First-principles data

sublimation Ga2(OtBu)6(s) → Ga2(OtBu)6(g), molecular crystal, space group P-1, 1 formula unit per primitive cell, hypothetical packing copied from the In analogue, an ordered model of a disordered crystal / PBE0-D4//rev-vdW-DF2 (remark: the same calculation in rev-vdW-DF2 missed its lab check on differences between like compounds) / static sublimation energy (no vibrations) 119.5 kJ/mol / sublimation enthalpy at 298 K 116.1 kJ/mol / D4 dispersion part of the static sublimation energy 145.4 kJ/mol
the sublimation Zr2(C6H15NSi)2(NMe2)4(s) → Zr2(C6H15NSi)2(NMe2)4(g) (C6H15NSi has SMILES CC(C)(C)[Si](C)(C)[N-2]), molecular crystal, space group P21/c, 2 formula units per primitive cell / rev-vdW-DF2 (remark: this method missed its lab check on differences between like compounds; this functional's sublimation energies depend on the pseudopotentials) / static sublimation energy (no vibrations) 154.5 kJ/mol / sublimation enthalpy at 298 K 151.3 kJ/mol / energy to separate the crystal into unrelaxed molecules 159.5 kJ/mol / energy change of a free molecule on relaxing from its shape in the crystal -5.0 kJ/mol
sublimation 1/2 Cu2(C9H19N2O)2(s) → CuC9H19N2O(g) (C9H19N2O has SMILES CCOC(=NC(C)C)[N-]C(C)C), molecular solid, space group: P21/c, formula units per primitive cell: 2 / r²SCAN-D4//rev-vdW-DF2 (remark: the same calculation in rev-vdW-DF2 missed its lab check on differences between like compounds) / static sublimation energy (no vibrations) 317.7 kJ/mol / sublimation enthalpy at 298 K 310.9 kJ/mol
solid Ti(C15H27Si)2 (C15H27Si has SMILES Cc1c(C)c([Si](C)(C)C(C)(C)C)[c-](C)c1C), molecular crystal, space group P21/c, 2 formula units per primitive cell, an ordered model of a disordered crystal / r²SCAN+rVV10//rev-vdW-DF2 (remark: the same calculation in rev-vdW-DF2 missed its lab check on differences between like compounds) / static sublimation energy (no vibrations) 166.7 kJ/mol / sublimation enthalpy at 298 K (estimated as the static energy minus 2RT) 161.7 kJ/mol